First-principles data

BiAgSeS in P3m1
functional: DFT-LDA
volume: 24.8 Å³/atom